Calculated properties

When the As16S17 (20-1) surface (space group P2, #3) is calculated with r²SCAN+rVV10, the surface energy is 0.17 J/m².

We ran r²SCAN+rVV10 on the GaGe2Sb (001) surface (space group I-42d, #122) and found that its surface energy is 0.85 J/m².

We ran r²SCAN+rVV10 on the Y10Ta4O25 (101) surface (space group Pm, #6) and found that its surface energy is 1.75 J/m².

We ran r2SCAN on the (110) surface of Sr3Nb2O7 (space group I4/mmm) and found that its surface energy is 1.18 J/m².

When the AgIn3As2Te2 (001) surface (space group P-4m2, #115) is calculated with r2SCAN, the surface energy is 0.21 J/m².

When the Ho3AlS6 (221) surface (space group Cmc21, #36) is calculated with r²SCAN+rVV10, the surface energy is 0.78 J/m².

When the (102) surface of V6O11 (space group P-1) is calculated with r²SCAN+rVV10, the surface energy is 1.35 J/m².

We ran r2SCAN on the Sc4Te3 (411) surface (space group I-43d, #220) and found that its surface energy is 0.79 J/m².

When the (301) surface of ScZr2Ga2 (space group P4/mbm) is calculated with r2SCAN, the surface energy is 1.83 J/m².

We ran r2SCAN on the (010) surface of La2Fe2Te5 (space group Cmc21) and found that its surface energy is 0.29 J/m².

We ran r2SCAN on the ThCo2B2 (105) surface (space group I4/mmm, #139) (no spin) and found that its surface energy is 2.21 J/m².

We ran r2SCAN on the Bi8S3 (01-18) surface (space group R-3m, #166) and found that its surface energy is 0.37 J/m².

When the NaLa5Mg4W4O24 (001) surface (space group Cm, #8) is calculated with r2SCAN, the surface energy is 0.90 J/m².

We ran r²SCAN+rVV10 on the AgCd2InSe4 (31-1) surface (space group Cm, #8) and found that its surface energy is 0.47 J/m².

We ran r²SCAN+rVV10 on the (101) surface of Ag2GaAlS4 (space group I-4) and found that its surface energy is 0.61 J/m².

When the Zn2SnGeP4 (114) surface (space group I-4, #82) is calculated with r2SCAN, the surface energy is 0.95 J/m².

We ran r2SCAN on the Aurivillius-phase strontium bismuth titanate (010) surface (space group Cmc21, #36) (remark: perhaps lowered by a distortion) and found that its surface energy is 0.96 J/m².

When the Ti2Nb2C3 (31-1) surface (space group C2/m, #12) is calculated with r2SCAN, the surface energy is 2.02 J/m².

When the ordered In0.875Ga0.125Sb (100) surface (space group F-43m, #216) is calculated with r²SCAN+rVV10, the surface energy is 0.69 J/m².

We ran r2SCAN on the (0001) surface of Zr3Nb2Ge3 (space group P63/mcm) and found that its surface energy is 1.98 J/m².

When the MnCoAl2 (001) surface (space group P4/mmm, #123) is calculated with r2SCAN, the surface energy is 1.87 J/m².

We ran r2SCAN on the (2-1-12) facet of chromium(III) telluride (Cr2Te3) (space group P-31c, #163) and found that its surface energy is 0.51 J/m².

When the Mg3MnNi8 (11-20) surface (space group R3m, #160) is calculated with r2SCAN, the surface energy is 1.91 J/m².

When the Ti5Si3N (10-12) surface (space group P63/mcm, #193) is calculated with r2SCAN, the surface energy is 2.28 J/m².